Calculated properties

Crystal	Space group	Case	Theory	Result
Mn3Co20B6	No. 225	(1 0 0) surface plane	r²SCAN	surface energy 2.6 J/m²
La3Ru2Sn3	No. 63	-	r²SCAN	density 7.68 g/cm³; energy above competing phases 109 meV/atom; cohesive energy 4.86 eV/atom; states at Fermi level 0.77 per eV per atom
Nb4MoSe10	No. 160	-	r²SCAN	energy of formation -0.9 eV per atom
SrZn(SeO3)2	No. 14	-	r²SCAN	net moment 0.0 μB per atom